{"compound": "Cu(100), with half a layer of Cl in fourfold hollows (c(2×2))", "system": "reaction Cl* + H2 → H* + HCl, supercell area of 1.01 nm²", "method": "rev-vdW-DF2//r²SCAN+rVV10", "remark": "not checked against measurements", "reaction energy from the separated reactants to the adsorbed products [eV]": 0.78, "reaction energy between isolated reactants and isolated products [eV]": 0.94, "desorption energy E_des of the gas-phase product [eV]": 0.15}
{"compound": "gas-phase dissociation In(hmds)⁺ → In + hmds⁺ (rearranged)", "system": "hmds: bis(trimethylsilyl)amido", "method": "ωB97M-V//ωB97X-D3(BJ)", "remark": "not checked against measurements", "reaction energy for dissociation at 0 K [eV]": 1.43}
{"compound": "3C-carborundum", "system": "Si-site Bi", "method": "DD-RSH-CAM", "remark": "a further charge may be stable; this method missed its lab check", "maximum stable charge state, q_max [e]": 1, "lower limit of the stable charge states [e]": 0.00}
{"compound": "GaN (gallium(III) nitride)", "space_group": "P63mc", "system": "Li interstitial at the (0001) I1 stacking fault, net charge +1 e", "method": "PBEsol on r²SCAN geometries", "remark": "not checked against measurements", "minimum segregation energy over sites in the planar fault, for the side of the polar fault on which the defect has the lower energy, negative if bound to the fault [eV]": -0.226}
{"compound": "electron-attachment-induced fragmentation of vapor-phase ReI4 into ReI3⁻ and neutral I", "method": "CCSD(T)//ωB97X-D3(BJ)", "remark": "not checked against measurements; a large triples correction", "thermochemical threshold Eth(0 K) [eV]": -0.88}
{"compound": "free pair of neutral argon and chromium atoms", "system": "zero of energy at infinitely separated atoms, lowest electronic state obtained", "method": "scalar-relativistic CCSD(T)", "remark": "not checked against measurements", "energy relative to the separated atoms at R = 2 Å [eV]": 1.798, "energy relative to the separated atoms at R = 2.2 Å [eV]": 0.882, "energy relative to the separated atoms at R = 2.4 Å [eV]": 0.465, "energy relative to the separated atoms at R = 2.6 Å [eV]": 0.264, "energy relative to the separated atoms at R = 2.8 Å [eV]": 0.157, "energy relative to the separated atoms at R = 3 Å [eV]": 0.095}
{"compound": "a-MgAl2O4", "system": "reaction Al-O + H2O → Al-OH + H-O of one molecule with one Al-O bond, single site picked for low TS energy, d(Al–O) = 1.84 Å, attacked Al coordination 5 O, leaving O coordination 2 Al + 1 Mg, angles to the bond at that O = 94°, 141°", "method": "rev-vdW-DF2 on r²SCAN+rVV10 geometries", "remark": "not checked against measurements; a learned potential made the glass; other bonds change too; the search is unsure in glasses with a metal", "pre-reaction complex (PRC) formation energy from the free gas molecule and the empty glass host [eV]": -0.61}
{"compound": "ligand dissociation step Al(N(CH3)2)F_ads → AlF_ads + N(CH3)2_ads on the Al-terminated Al3Ti(110) slab", "method": "r²SCAN+rVV10//rev-vdW-DF2", "remark": "this method puts whole depositions too far uphill", "ΔE of reaction with adsorbates at infinite separation [eV]": 0.46}
{"compound": "NH2/NH-terminated β-Si3N4(0001) with 6.0 NH2 nm⁻² and 6.0 NH nm⁻²", "system": "Cl atom (in Cl2Si; bonded to Si; one of 2 alike) of reacted SiCl2 (turned into Cl2H2NSi (with NH2 from the slab, on Si)), adsorbed at an areal density of 0.67/nm²", "method": "PBEsol ΔSCF on r²SCAN+rVV10 geometries", "remark": "not checked against measurements; other products may be lower", "ΔBE(Cl 2p3/2) vs. Cl bonded to Si in SiCl2(g) [eV]": -2.72}
{"compound": "LaRhAs", "space_group": "I41md", "system": "r2SCAN structure", "method": "r2SCAN", "average Fermi velocity [×10⁵ m/s]": 4.17}
{"compound": "dehydrated a-SiO2 surface carrying free OH groups (1.4 per nm²) alongside strained, exposed Si atoms", "system": "C atom (in C6H16HfN2; bonded to 3 H and C; one of 2 alike) of reacted Hf(NEtMe)4 (split into C6H16HfN2 (on O and Si) and 2 × C3H8N (on Si)), adsorbed at an areal density of 0.69/nm²", "method": "r²SCAN+rVV10", "remark": "one small patch, and a learned potential made the glass; the surface is metastable, as it has a lower form; other products may be lower", "length of the shortest carbon–hydrogen bond [Å]": 1.08, "maximum bond distance r_max(C–H) [Å]": 1.09, "r(C-C) [Å]": 1.52, "vertical distance above the highest heavy atom of the adsorbate-free surface [Å]": 1.0}
{"compound": "charge-compensated Al-doped tetragonal HfO2 (P42/nmc) with Al on 6.25% of cation sites and vacancies on 1.56% of O sites", "system": "epitaxially strained to the (111) plane of the polar phase at +1% biaxial strain, in its own lowest-energy orientation, single Hf30Al2O63 SQS", "method": "r²SCAN+rVV10", "remark": "not checked against measurements; the tetragonal cell is distorted, and is tetragonal only on average", "mean electronic dielectric constant": 4.61}
{"compound": "an interstitial H2 molecule in amorphous In2O3", "method": "HSE06", "remark": "a learned potential made the glass; not checked against measurements", "σ(min. single-hop Ea) over void-adjacent sites (H2 migration, q = 0) [eV]": 0.37, "site-to-site standard deviation of the lowest barrier for splitting H2 into one metal-bonded hydrogen and a hydroxyl group in a single hop (sites beside voids, charge 0) [eV]": 0.03}
{"compound": "otherwise clean Si(001)-2×1 having one Ga atom as dimer partner of the first atom", "system": "reaction H* + H* → H2(g) (recombinative desorption) at neighbouring atoms of two dimers in one row (Si-H and Si-H), surface supercell of 2.36 nm²", "method": "transition-state theory on rev-vdW-DF2//r²SCAN+rVV10", "remark": "r2SCAN+rVV10 missed its lab check on barriers; a bare dimer is flat rather than buckled in some state", "log10[k(400 °C)/s⁻¹]": -0.5, "log10[k(600 °C)/s⁻¹]": 2.9, "log10[k(800 °C)/s⁻¹]": 5.0, "log10[k(1000 °C)/s⁻¹]": 6.4}
{"compound": "gas-phase oxidative addition Rh(C2H4)(acac) + CH3CH2I → Rh(C2H4)(C2H5)(acac)I", "system": "acac: acetylacetonate", "method": "PBE0-D3(BJ)//ωB97X-D3(BJ)", "remark": "the same calculation in ωB97M-V missed its lab check on activation energies; backside and radical paths weren't searched", "enthalpic barrier at 298 K from infinitely separated reactants along the singlet reaction path [kJ/mol]": -33.5}
{"compound": "an isolated pair of neutral P and Ga atoms", "system": "lowest electronic state found, head-on collision, by centre-of-mass energy", "method": "scalar-relativistic CCSD(T)", "remark": "not checked against measurements", "closest-approach distance at 1 eV [Å]": 1.705, "closest-approach distance at 3 eV [Å]": 1.602, "closest-approach distance at 10 eV [Å]": 1.416, "closest-approach distance at 30 eV [Å]": 1.184, "closest-approach distance at 100 eV [Å]": 0.908, "closest-approach distance at 300 eV [Å]": 0.694}
{"compound": "GaAs", "space_group": "F-43m", "system": "Te on As's site at the As core of the 90° Shockley partial, Burgers vector 1/6⟨112⟩, line along ⟨110⟩, glide plane (111), core structure: glide set, with the double-period reconstruction, one defect per 16.0 Å of line", "method": "HSE06 on r²SCAN geometries", "remark": "not checked against measurements", "lowest-formation-energy charge state in the dislocation core, EF at midgap [e]": -1, "most stable charge state in the bulk with the Fermi level at mid-gap [e]": 1}
{"compound": "InGaZnO4 (indium gallium zinc oxide)", "space_group": "P2/m", "system": "complex of Ga-site Sn and F in an interstitial position, Ga and Zn ordered in rows, charge +1, spin 1/2, about Cs symmetry, nucleus: Ga with 4 O at 1.81 to 1.86 Å, 1.81 Å from the atom with the most spin", "method": "r²SCAN on HSE06 geometries", "remark": "the isotropic part lacks core polarization; in a test radical the isotropic part was over 25% off the all-electron value", "gallium-69 contact hyperfine constant [MHz]": -68.1, "Ga-69 dipolar hyperfine constant A_dip (A∥ = A_iso + 2A_dip) [MHz]": 1.02}
{"compound": "oxygen vacancy in amorphous In–Ga–O (In:Ga = 1:1)", "system": "structure 2, 180 atoms per cell", "method": "HSE06 (relaxed in HSE06) + transition-state theory with r²SCAN prefactors", "remark": "a learned potential made the glass; not checked against measurements; corrected for the glass's own relaxation", "activation energy of diffusion for the defect in the +2 charge state, 100–400 °C [eV]": 1.13, "log D0 (base 10, D0 in cm²/s) from the Arrhenius relation D = D0 exp(-Ea/kT), q = +2, 100 to 400 °C": -1.8}
{"compound": "a-InZnO (In:Zn = 1:1)", "system": "defect-free", "method": "r2SCAN", "remark": "such values missed their lab check, which had only other elements; a learned potential made the glass", "site- and sample-averaged magnitude of the quadrupolar coupling C_Q for ¹¹⁵In (4 quenched samples) [MHz]": 202, "lower end of the range of mean ¹¹⁵In C_Q magnitudes across 4 quenched samples [MHz]": 196, "average absolute indium-115 quadrupole coupling constant C_Q (largest of 4 quenched samples) [MHz]": 205, "scatter (1σ) of the mean size of the quadrupole coupling C_Q of ¹¹⁵In (over 4 quenched samples) [MHz]": 4}
{"compound": "Ir (iridium)", "space_group": "Fm-3m", "system": "relaxed [100] tensile loading at a fixed hydrostatic pressure of 4 GPa, with the pressurized crystal as the stress and strain reference", "method": "RPBE", "true tensile stress σ at ε = 1% [GPa]": 4.50, "true tensile stress σ at ε = 2.5% [GPa]": 11.0, "true tensile stress σ at ε = 5% [GPa]": 21.0, "true tensile stress σ at ε = 7.5% [GPa]": 29.4, "true tensile stress σ at ε = 10% [GPa]": 36.3}
{"compound": "CuAl", "space_group": "C2/m", "system": "Cu-site Si, Cu site with multiplicity 2 and Wyckoff letter a, axes chosen so that β = 125°", "method": "r2SCAN", "remark": "not checked against measurements", "relative formation energy of Si (most stable site = 0) under extreme Cu-rich conditions, at which a native defect forms at no energy cost [eV]": 0.73, "relative formation energy of Si (most stable site = 0) under extreme Al-rich conditions, at which a native defect forms at no energy cost [eV]": 0.00, "relative formation energy of Si (most stable site = 0) at chemical potentials midway between the two limits [eV]": 0.28}
{"compound": "Br-covered Nb(110) (0.8 Br atoms per nm² on the terrace)", "system": "etch step *NbBr + *Br → NbBr2(g) (the Nb is an adatom, and takes Br from the terrace), cell area 1.23 nm²", "method": "r²SCAN+rVV10", "zero-point correction to the activation barrier [eV]": -0.01}
{"compound": "the aqueous cleavage of the P-O bond of PO(OH)2-OPO(OH)2 (a cluster model of phosphosilicate glass) by OH⁻", "system": "3 further explicit waters, etchant at 1 mol/L, dissociative path", "method": "ωB97M-V/SMD//B3LYP-D4", "remark": "this method missed its lab check", "G(reactant complex) − G(separated reactants) at 25 °C [kJ/mol]": -115.8, "Gibbs free energy of the intermediate (bond cleaved, nothing in its place) relative to the separated reactants at 25 °C [kJ/mol]": -4.9, "free energy of the product complex with respect to the isolated reactants at 25 °C [kJ/mol]": -143.9}
{"compound": "Pd (palladium)", "space_group": "Fm-3m", "system": "C in an interstitial position, energetically preferred site, C with 6 neighboring Pd", "method": "r2SCAN", "remark": "run without spin, though r2SCAN would give the crystal moments; rough, from a coarse k-mesh", "Ω_rel [Å³]": 8.5}
{"compound": "gas-phase dissociation GaCl3(NH3)⁻ (in loosely held pieces) → GaCl2(NH3)⁻ (as loosely held pieces) + Cl", "method": "ωB97M-V//ωB97X-D3(BJ)", "remark": "not checked against measurements", "reaction energy for dissociation at 0 K [eV]": 2.91}
{"compound": "Si27C18O45H54 model of porous organosilicate glass (SiCOH) with two methyls for every three silicon atoms", "system": "one He atom, at the migration bottleneck of one glass model, centred 2.62 Å from the nearest atom before gas insertion, tightest contact 2.72 Å from guest He to host H", "method": "PBE0-D3(BJ) on r²SCAN+rVV10 geometries", "remark": "not checked against measurements; the glass is a bond-switching model", "gas permeation barrier, taken as the maximum insertion energy along the easiest path through the glass with respect to the free gas [eV]": -0.03, "migration barrier from the lowest-energy site to the highest saddle point on the most favorable path through the glass [eV]": 0.01}
{"compound": "gas-phase dissociation V(iPr)Cl3 → V(iPr)Cl2 + Cl", "method": "PBE0-D3(BJ)//ωB97X-D3(BJ)", "remark": "not checked against measurements", "bond dissociation energy at 0 K [eV]": 3.39}
{"compound": "free pair of neutral germanium and bromine atoms", "system": "zero of energy at infinitely separated atoms, lowest electronic state obtained", "method": "scalar-relativistic MP2", "remark": "not checked against measurements", "energy relative to the separated atoms at R = 0.25 Å [eV]": 11332.3, "energy relative to the separated atoms at R = 0.6 Å [eV]": 1016.3, "energy relative to the separated atoms at R = 0.7 Å [eV]": 567.4, "energy relative to the separated atoms at R = 0.8 Å [eV]": 325.1, "energy relative to the separated atoms at R = 0.9 Å [eV]": 196.7, "energy relative to the separated atoms at R = 1 Å [eV]": 124.3}
{"compound": "perovskite SrTiO3 supercell of 8 formula units with 1 Ti replaced by Sr and 1 O removed", "system": "lowest-energy configuration found, zero stress, space group P1", "method": "DD-PBE0 on r²SCAN+rVV10 geometries", "remark": "not checked against measurements", "calculated VBM–CBM gap [eV]": 3.98}
{"compound": "the gas-phase dissociative ionization e⁻ + TaCl2(NH2) → TaCl2⁺ + NH2 + 2 e⁻", "method": "r²SCAN-D4//ωB97X-D3(BJ)", "remark": "not checked against measurements; a ground state's spin is unsure", "thermochemical threshold Eth(0 K) [eV]": 12.08}
{"compound": "P/δ-Ni2Si(100), Ni-terminated, axes b < a < c", "system": "A = 1.05 nm²", "method": "rev-vdW-DF2", "Φ(θ = 1.0 nm⁻²) [eV]": 5.04, "mean Bader partial charge summed over each adsorbate, at 1.0 adsorbates per square nanometer [e]": -0.46, "Φ(θ = 3.8 nm⁻²) [eV]": 5.09, "mean Bader partial charge summed over each adsorbate, at 3.8 adsorbates per square nanometer [e]": -0.24, "Φ(θ = 5.7 nm⁻²) [eV]": 5.11, "mean Bader partial charge summed over each adsorbate, at 5.7 adsorbates per square nanometer [e]": -0.25}